First-principles data

- Ti-Mo-Al compound Ti<sub>2</sub>Mo<sub>6</sub>Al in C2/m, monoclinic: v2-sregTM density of states within about 0.2 eV of the Fermi level 0.802 states/eV per atom
- yttrium zirconium nitride Y<sub>2</sub>ZrN<sub>3</sub> in P-3m1, trigonal, (10-10) surface, 5.8 Å film: r²SCAN density of states within about 0.2 eV of the Fermi level 0.319 states/eV per atom
- barium oxide Ba<sub>2</sub>O in P4/nmm, tetragonal, (100) surface, 5.1 Å film: AM05 density of states within about 0.2 eV of the Fermi level 0.489 states/eV per atom
- Sr-Au-Ag compound SrAu<sub>2</sub>Ag<sub>2</sub> in I4/mmm, tetragonal: HSE density of states within about 0.2 eV of the Fermi level 0.313 states/eV per atom
- Rh-Pt compound RhPt, (10-11) film, about 9 Å thick ({533} on the underlying cubic axes), with Ag for the outermost Pt: GGA-PBEsol density of states within about 0.2 eV of the Fermi level 1.604 states/eV per atom
- yttrium nickel germanide YNiGe<sub>2</sub> in Cmcm, orthorhombic, (100) surface, 8.1 Å film: HSE density of states within about 0.2 eV of the Fermi level 0.396 states/eV per atom
- yttrium platinum phosphide YPt<sub>3</sub>P in I4mm, tetragonal: HSE density of states within about 0.2 eV of the Fermi level 0.270 states/eV per atom
- Nb-W-Mo compound Nb<sub>3</sub>W<sub>4</sub>Mo in P4mm, tetragonal, (110) surface, 9.0 Å film: r²SCAN density of states within about 0.2 eV of the Fermi level 0.743 states/eV per atom
- barium zinc antimonide BaZn<sub>2</sub>Sb<sub>2</sub> in P4/nmm, tetragonal, (100) surface, 12.6 Å film: r²SCAN+SOC (remark: doubtful) density of states within about 0.2 eV of the Fermi level 0.336 states/eV per atom
- La3Ga2Ge4, (001) film, about 8 Å thick (on the ordered crystal's own axes), with Zn for the outermost Ga: HISS+SOC density of states within about 0.2 eV of the Fermi level 0.276 states/eV per atom
- Au-Ag compound AuAg in P-3m1, trigonal: LDA (VWN) density of states within about 0.2 eV of the Fermi level 0.291 states/eV per atom, mean Fermi velocity 12.52 10⁵ m/s
- Au-Sn-Bi compound Au<sub>2</sub>SnBi in Pmmn, orthorhombic, (100) surface, 8.8 Å film: HSE (remark: doubtful) density of states within about 0.2 eV of the Fermi level 0.375 states/eV per atom
- scandium niobium silicide ScNbSi in P4/nmm, tetragonal, (100) surface, 9.6 Å film: HSE density of states within about 0.2 eV of the Fermi level 0.606 states/eV per atom
- Au2CuIn in I4/mmm, (100) surface, 4.2 Å film: BEEF-vdW density of states within about 0.2 eV of the Fermi level 0.403 states/eV per atom
- Ti-Mo compound Ti<sub>4</sub>Mo<sub>3</sub> in R-3m, rhombohedral: r²SCAN density of states within about 0.2 eV of the Fermi level 1.505 states/eV per atom
- γ-FeSi<sub>2</sub>, (110) surface, 9.4 Å film: r²SCAN+rVV10 density of states within about 0.2 eV of the Fermi level 0.654 states/eV per atom
- Zr-Ta-Al compound ZrTa<sub>2</sub>Al<sub>4</sub> in I4/mmm, tetragonal, (101) surface, 12.6 Å film: r²SCAN density of states within about 0.2 eV of the Fermi level 0.500 states/eV per atom
- Ta-Mo compound Ta<sub>3</sub>Mo in Pmma, orthorhombic: r²SCAN density of states within about 0.2 eV of the Fermi level 0.873 states/eV per atom
- magnesium iridium germanide MgIrGe in P4/nmm, tetragonal, (100) surface, 6.1 Å film: HSE density of states within about 0.2 eV of the Fermi level 0.401 states/eV per atom
- Ni-Ag-Al compound Ni<sub>3</sub>AgAl<sub>4</sub> in P4/mmm, tetragonal, (110) surface, 4.1 Å film: HSE (remark: doubtful) density of states within about 0.2 eV of the Fermi level 0.332 states/eV per atom
- PuOBr in P4/nmm: PBEsol+SOC (remark: doubtful) density of states within about 0.2 eV of the Fermi level 1.787 states/eV per atom
- L12 TiAl<sub>3</sub> in Pm-3m, cubic, (111) surface, 9.1 Å film: r²SCAN+rVV10 density of states within about 0.2 eV of the Fermi level 0.370 states/eV per atom
- hafnium germanide HfGe in Cmcm, orthorhombic: MS-PBEl density of states within about 0.2 eV of the Fermi level 0.326 states/eV per atom, mean Fermi velocity 4.682 10⁵ m/s
- palladium selenide PdSe in R3m, rhombohedral, (11-20) surface, 5.3 Å film: GGA-PBEsol density of states within about 0.2 eV of the Fermi level 0.659 states/eV per atom
- hR24-WB<sub>3</sub>, (10-10) surface, 7.5 Å film: r²SCAN density of states within about 0.2 eV of the Fermi level 0.289 states/eV per atom
- Ni3Sn in P63/mmc, (10-10) surface, 4.5 Å film: r²SCAN density of states within about 0.2 eV of the Fermi level 1.637 states/eV per atom
- NbRh3 in Pm-3m, (311) surface, 5.8 Å film: r²SCAN density of states within about 0.2 eV of the Fermi level 0.982 states/eV per atom
- Sm-type Li, (0001) surface, 5.0 Å film: r²SCAN+D4 density of states within about 0.2 eV of the Fermi level 0.502 states/eV per atom
- Ti4Co5Ag in P4/mmm, (110) surface, 6.3 Å film: r²SCAN+rVV10 density of states within about 0.2 eV of the Fermi level 0.788 states/eV per atom
- Ti3WIr2 in P4/mmm, (110) surface, 8.8 Å film: r²SCAN+rVV10 density of states within about 0.2 eV of the Fermi level 0.821 states/eV per atom
- Ru-Fe-Rh-Ga compound RuFeRhGa in F-43m, cubic, (110) surface, 8.4 Å film: WC density of states within about 0.2 eV of the Fermi level 0.888 states/eV per atom, spin polarisation near the Fermi level 22.06 %, largest spin moment on one atom 3.078 μB
- Co-Ni compound Co<sub>4</sub>Ni in Immm, orthorhombic, (001) surface, 6.1 Å film: r²SCAN density of states within about 0.2 eV of the Fermi level 0.899 states/eV per atom, spin polarisation near the Fermi level -70.48 %, largest spin moment on one atom 1.968 μB